Simulation summary

r2SCAN ΔSCF on r2SCAN+rVV10 geometries predicts that a surface Ru atom (bonded to 9 Ru, and to S of the adsorbate; level with the adsorbate-free surface's top heavy atom; one of 2 alike) beside reacted SOCl2 (split into OS (on Ru) and 2 × Cl (on Ru)) on pristine Ru(0001) (surface coverage 0.99 nm⁻²) (remark: other products may be lower) has a Ru 3d5/2 BE (vs. E_F, one-point calibration to experiment) of 279.64 eV, a ruthenium 3d5/2 core-electron binding energy shift (ΔCEBE) from the same level in the substrate of -0.36 eV, a Ru 3d5/2 BE shift from the substrate line (initial-state part only) of -0.34 eV and a Ru 3d5/2 core-level shift from the substrate line (final-state part only) of -0.02 eV.